{"formula": "rhombohedral perovskite cesium germanium tribromide", "xc": "HSE06 hybrid DFT", "computed energy gap [eV]": 1.53}
{"formula": "FeMn₃Sc₂", "sg": "Cmcm", "xc": "r2SCAN meta-GGA", "computed energy gap [eV]": 0.00}
{"formula": "NbO₅V", "sg": "C2/m", "xc": "DD-r2SCANH with spin-orbit coupling", "computed energy gap [eV]": 3.69}
{"formula": "zinc-blende gallium bismuthide", "xc": "r2SCAN+rVV10", "computed energy gap [eV]": 0.00}
{"formula": "Ti2Si5", "sg": "Fddd", "xc": "r2SCAN meta-GGA", "computed energy gap [eV]": 0.00}
{"formula": "Y2O2(CN2)", "sg": "Fmmm", "xc": "r2SCAN meta-GGA", "computed energy gap [eV]": 2.90}
{"formula": "Ir₂Pd₂S₅", "sg": "P-1", "xc": "r2SCAN+rVV10", "remark": "without spin-orbit coupling", "computed energy gap [eV]": 0.00}
{"formula": "CoKO₂", "sg": "P4/nmm", "xc": "HSE06 hybrid DFT", "computed energy gap [eV]": 3.24}
{"formula": "InN₃Sc₂", "sg": "I4/mmm", "xc": "r2SCAN meta-GGA", "computed energy gap [eV]": 0.35}
{"formula": "BeGaP₃Si", "sg": "P3₁", "xc": "r2SCAN+rVV10", "computed energy gap [eV]": 1.40}
{"formula": "ordered AgThNTe₀.₅Se₀.₅", "sg": "P4/nmm", "xc": "r2SCAN meta-GGA", "computed energy gap [eV]": 0.99}
{"formula": "ordered In₀.₈Al₀.₂N", "sg": "Cmc2₁", "xc": "r2SCAN meta-GGA", "computed energy gap [eV]": 0.77}
{"formula": "N₃TaTh", "sg": "Pnma", "xc": "B3LYP", "computed energy gap [eV]": 3.69}
{"formula": "MoRh₂", "sg": "Cmcm", "xc": "r2SCAN meta-GGA", "computed energy gap [eV]": 0.00, "measured": "MoRh2 (ε, hexagonal, P63/mmc): band gap = 0 eV (a metal, no gap)"}
{"formula": "PdS₃Si", "sg": "Pbam", "case": "NM calculation", "xc": "rev-vdW-DF2", "computed energy gap [eV]": 1.18}
{"formula": "CoZn2Si", "sg": "P21", "xc": "r2SCAN meta-GGA", "computed energy gap [eV]": 0.00}
{"formula": "InSnBSe5", "sg": "P-1", "xc": "r2SCAN+rVV10", "computed energy gap [eV]": 0.00}
{"formula": "cotunnite-type titania", "xc": "HSE06 hybrid DFT", "computed energy gap [eV]": 3.33, "measured": "TiO2 (anatase, I41/amd): band gap = 3.23 eV"}
{"formula": "calcium acetylide", "sg": "P-1", "xc": "r2SCAN meta-GGA", "computed energy gap [eV]": 0.70}
{"formula": "CaP₂Si", "sg": "I-42d", "xc": "HSE06 hybrid DFT", "computed energy gap [eV]": 2.06}
{"formula": "Al₂BeLa₄O₁₂Si", "sg": "I4/mmm", "xc": "HSE06 hybrid DFT", "computed energy gap [eV]": 4.80}
{"formula": "B₃Nb₅", "sg": "Cmcm", "xc": "r2SCAN meta-GGA", "computed energy gap [eV]": 0.00}
{"formula": "AsMg₃P₂Y", "sg": "R3m", "xc": "r2SCAN+rVV10", "computed energy gap [eV]": 1.01}
{"formula": "GaLaMg₂O₅", "sg": "P-1", "xc": "r2SCAN meta-GGA", "computed energy gap [eV]": 4.68}
{"formula": "Bi₂IrTe₆V", "sg": "P2₁", "xc": "r2SCAN+rVV10", "computed energy gap [eV]": 0.00}
{"formula": "magnesium orthosilicate", "sg": "Pmma", "xc": "HSE06 hybrid DFT", "computed energy gap [eV]": 6.55, "measured": "Mg2SiO4 (forsterite, Pnma): band gap = 7.8 eV"}
{"formula": "IrO₆Rb₂Th", "sg": "R3", "xc": "HSE06 hybrid DFT", "computed energy gap [eV]": 2.12}
{"formula": "AgAuS", "sg": "P2₁/m", "xc": "HSE06 hybrid DFT", "computed energy gap [eV]": 0.85}
{"formula": "AlOs₂Ta", "sg": "P4/mmm", "xc": "r2SCAN meta-GGA", "computed energy gap [eV]": 0.00}
{"formula": "MgNi₅Sc", "sg": "R-3m", "xc": "r2SCAN meta-GGA", "computed energy gap [eV]": 0.00}
{"formula": "B₂O₇Sn₂", "sg": "C2/m", "xc": "DD-r2SCANH with spin-orbit coupling", "computed energy gap [eV]": 5.26}
{"formula": "bismuth(III) oxide", "sg": "P3", "xc": "r2SCAN meta-GGA", "computed energy gap [eV]": 2.76, "measured": "Bi2O3 (tetragonal): band gap = 2.78 eV"}